Calculated properties

[hybrid DFT (HSE06)] O vacancy close to the In0.5Ga0.5As(110)/Al2O3 interface, 4.2 Å into the amorphous Al2O3 from interface 2, the lower (110) face of In0.5Ga0.5As against Al2O3, at a site bonded to 3 Al (remark: one site in one model; a metastable level; this method missed its lab check): transition level above valence band of In0.5Ga0.5As (+1/0) = 0.42 eV, transition level below conduction band of In0.5Ga0.5As (+1/0) = 0.10 eV, transition level above valence band of amorphous Al2O3 (+1/0) = 3.91 eV, transition level below conduction band of amorphous Al2O3 (+1/0) = 1.52 eV